Simulation summary

PtPd8Sn2, (001) film, about 12 Å thick (on the ordered crystal's own axes) / AM05 / work function Φ: 4.67 eV
Ru3Pt2Ag (Cm), (010) surface, 5.4 Å film / r2SCAN / work function Φ: 4.88 eV
(0 0 1)-oriented neptunium monoantimonide surface (Fm$\bar{3}$m), thickness t = 12.2 Å / PBEsol+D3(BJ)-ATM / work function Φ: 4.25 eV
(11$\bar{2}$0)-oriented Sc$_4$InC$_2$S surface (P$\bar{6}$m2), thickness t = 6.7 Å / vdW-DF3-opt1 / work function Φ: 3.32 eV
Ag$_3$Al, (11$\bar{2}$0)-oriented slab, film thickness ~9 Å / PBEsol (remark: doubtful) / work function Φ: 4.38 eV
(11$\bar{2}$0)-oriented La$_2$Cu$_2$GeSn surface (P$\bar{6}$m2), thickness t = 4.4 Å / PBEsol / work function Φ: 3.64 eV
Pt2Cu (Pnma), (001) surface, 12.2 Å film / PBEsol / work function Φ: 5.13 eV
Pt$_3$TeS$_4$Se, substitutional iodine on the sulfur site (site 1 of 2) in a sheet, 1-in-16 replacement / optB86b-vdW (remark: doubtful) / work function Φ: 4.39 eV
Mg2Sc3Ni2 (Cmmm), (110) surface, 7.2 Å film / PBEsol / work function Φ: 3.69 eV
(1 0 0)-oriented MnAu$_2$Ag$_6$ surface (C2/m), thickness t = 11.7 Å / LDA / work function Φ: 4.56 eV
(10$\bar{1}$0)-oriented AuBi$_2$Sb surface (R$\bar{3}$m), thickness t = 11.2 Å / PBEsol / work function Φ: 4.37 eV
Hf2TiNi2 (Immm), (001) surface, 8.4 Å film / vdW-DF3-opt2 / work function Φ: 3.58 eV
(1 1 0)-oriented Co$_2$Ni surface (I4/mmm), thickness t = 8.6 Å / optPBE-vdW / work function Φ: 4.96 eV
Rh$_5$Al, (101)-oriented slab, ~11 Å slab cut parallel to the {331} planes of the cubic parent structure / mBEEF / work function Φ: 4.60 eV
LaAg$_2$Zn$_2$, (100)-oriented slab, ca. 8 Å thick, in the ordered crystal's own setting / LDA / work function Φ: 3.86 eV
(0 1 0)-oriented TaMn$_2$B$_4$ surface (Immm), thickness t = 6.2 Å / PBEsol / work function Φ: 5.00 eV
Ir2NiO6 (P42/mnm), (100) surface, 8.9 Å film / PBEsol / work function Φ: 6.42 eV
(10$\bar{1}$0)-oriented Sr$_5$Mg surface (P$\bar{6}$2m), thickness t = 18.2 Å / BLYP / work function Φ: 0.67 eV
Ti5Ge (Cmmm), (010) surface, 6.4 Å film / r2SCAN+SOC / work function Φ: 4.52 eV
ScCoC$_2$, (100)-oriented slab, film thickness ~12 Å / rev-vdW-DF2 / work function Φ: 3.98 eV
(1 1 0)-oriented TaMnCo$_2$ surface (Fm$\bar{3}$m), thickness t = 8.3 Å / HISS (remark: doubtful: the result may owe much to the strain of another method's geometry) / work function Φ: 4.94 eV
(0 1 0)-oriented RuRh$_2$Pt$_6$ surface (C2/m), thickness t = 5.8 Å / optPBE-vdW / work function Φ: 5.62 eV
(0 0 1)-oriented YFe$_4$Sn$_6$ surface (I$\bar{4}$2m), thickness t = 14.1 Å / BEEF-vdW / work function Φ: 4.58 eV
(0 0 1)-oriented Sc$_4$TiSb$_5$ surface (I4/mmm), thickness t = 14.4 Å / r2SCAN+D3(BJ)-ATM+SOC / work function Φ: 4.16 eV